formula & symmetry & case & method & result \\
\hline
V3Cr4 & R-3, rhombohedral & titanium substituting for chromium (Ti(Cr)) (next to 8 Cr), substitution level 1/16 & PET-OMat-S (machine-learned potential) & substitution energy 0.39 eV \\
Hf5ZrN5 & C2/m, monoclinic & neutral missing hafnium atom (V(Hf)) (site 1 of 3), periodic cell with 44 atoms & r2SCAN & mean outward shift of the defect site's first shell of neighbours 0.068 Å; largest shift of a host atom 0.095 Å \\